First-principles data

PBEsol run on hexagonal FePd [#194], neutral Fe monovacancy (VFe), supercell of 36 atoms finished: mean outward shift of the defect site's first shell of neighbours = 0.009 Å, largest shift of a host atom = 0.081 Å
PBE+D3(BJ) run on ZrSeTe [P3m1], sheet, 4 layers finished: density of states within about 0.2 eV of the Fermi level = 0.250 states/eV per atom
PBEsol run on W3Ge2Si4 [C2/m], (001) surface, 9.0 Å film finished: mean distance to the nearest neighbour = 2.539 Å, distance between the film's outermost nuclei = 8.154 Å, shortest distance between two atoms = 2.495 Å
r2SCAN run on NbVO5 [Cm], (010) surface, 9.2 Å film finished: mean distance to the nearest neighbour = 1.735 Å, distance between the film's outermost nuclei = 8.478 Å, shortest distance between two atoms = 1.582 Å
LDA run on C15 ZrV2 [#227], neutral vanadium-on-Zr antisite defect, supercell of 24 atoms finished: density of states within about 0.4 eV of the Fermi level = 1.819 states/eV per atom
PET-OMat-S (machine-learned potential) run on Mg2SnBr6, neutral Mg monovacancy (VMg) in a sheet, 27-atom supercell, elemental reference states finished: formation energy = 4.32 eV
r2SCAN run on monoclinic Ir3SnO8 [#10], neutral N in an interstitial position (N_i), 24-atom supercell, elemental reference states (remark: doubtful: it includes the strain energy of another functional's geometry) finished: formation energy = 4.37 eV
LDA run on monoclinic SnGe2 [#12] finished: volume = 25.3 Å³ per atom
r2SCAN run on monoclinic Al3InP2AsSb [#6] finished: density = 3.858 g/cm³, mean distance to the nearest neighbour = 2.438 Å, lattice constant a = 7.095 Å, lattice constant b = 4.106 Å, lattice constant c = 7.124 Å, β of the conventional cell = 109.6 °
PBEsol run on tetragonal Mn2As, (001)-oriented surface, film thickness 6.3 Å finished: calculated band gap = 0.00 eV
PBE run on MoO3-II [#11], atomically thin sheet, 1 monolayer finished: electron affinity = 6.81 eV [experiment: MoO3 (Pnma): electron affinity = 6.4 eV]
PW91 run on orthorhombic WGeSi [#63], (001)-oriented surface, film thickness 6.9 Å finished: density of states within about 0.2 eV of the Fermi level = 0.638 states/eV per atom